Cd3Hg2SSe4 (R3m), +2% uniaxial strain along [0001], other dimensions held / HSE06 / computed band gap: 0.52 eV
ZrNi<sub>3</sub>Ge<sub>2</sub>Si<sub>2</sub> (Pm) / HSE06 / computed band gap: 0.00 eV